DFT results

ordered Ba₀.₅Sr₀.₅ZnSn (11-20) surface in P-3m1, 4.6 Å film
functional: PBEsol
EA: 2.98 eV

TlHgCl3 in Pnma, (100) surface, 9.1 Å film
functional: r²SCAN
EA: 3.79 eV

YBiV₂O₈ (100) surface in I-4m2, 10.8 Å film
functional: PBEsol
EA: 4.55 eV

ordered Sn₀.₅Ge₀.₂₅Si₀.₂₅ (110) surface in I-42d, 6.4 Å film, hydrogen-capped
functional: rev-vdW-DF2
EA: 3.58 eV

YScCSe (11-20) surface in R3m, 7.1 Å film
functional: HISS
EA: 2.34 eV

ordered Bi₂S₁.₅Se₁.₅ (010) surface in Pmc2₁, 11.5 Å film
functional: PBEsol
EA: 4.15 eV

YSc2N3 in P21/m, (100) surface, 11.3 Å film
functional: r²SCAN
EA: 2.60 eV

InZnVF₆ (11-20) surface in P312, 8.0 Å film
functional: r²SCAN
EA: 4.44 eV

RbKNaSb in F-43m, (110) surface, 14.4 Å film
functional: PBEsol
EA: 1.84 eV

silver nickelate (AgNiO₂) in C2/c, (001) facet, 5.0 Å film
functional: HSE06
EA: 4.91 eV

strontium monofluorophosphate (SrPO₃F) in P2₁/c, (001) facet, 3.4 Å film
functional: HSE06
EA: 1.46 eV

Bi2InS4Cl in C2/m, (010) surface, 3.9 Å film
functional: r²SCAN+rVV10
EA: 4.06 eV

ordered In₀.₄Al₀.₆P₀.₂As₀.₈ (010) surface in Cm, 8.2 Å film
functional: rev-vdW-DF2
EA: 4.20 eV

CaZnO₂ (001) surface in Pnma, 10.7 Å film
functional: TM
EA: 4.07 eV

ordered W₀.₅Mo₀.₅S₀.₅Se₁.₅ in P2/m, freestanding sheet, 2 layers
functional: r²SCAN+rVV10
EA: 4.15 eV

BaCaCdAs₂ (010) surface in Cmc2₁, 8.8 Å film
functional: HSE06
EA: 1.64 eV

BeTlBr₃ (001) surface in C2/m, 10.8 Å film
functional: PBEsol
EA: 3.03 eV

ordered In₀.₆₂₅Ga₀.₃₇₅Te₀.₂₅Se₀.₇₅ in Cm, freestanding sheet, 1 layer
functional: HSE06+D3
EA: 3.86 eV

In₂GaP₂As (010) surface in Cm, 6.1 Å film
functional: HSE03
EA: 4.48 eV

Li₂PbGeS₃Se (010) surface in Cm, 13.8 Å film
functional: r²SCAN
EA: 2.95 eV

ZnGaNO (010) surface in Pmc2₁, 5.6 Å film
functional: LDA
EA: 4.63 eV

LaHI2, sheet
functional: PBEsol
EA: 3.35 eV

YInGaN₃, slab model of the (100) surface, about 11 Å thick (on the ordered crystal's own axes)
functional: r²SCAN
EA: 4.30 eV

Ge₂O₃, neutral germanium-site vacancy (3-fold site) in a sheet, 30-atom cell
functional: HSEsol
EA: 2.10 eV